DFT results

## Mg4PbGe (space group #123)
DFT (LDA) results
mixing enthalpy with respect to Fm-3m Mg2Pb and Fm-3m Mg2Ge: 19.5 meV/atom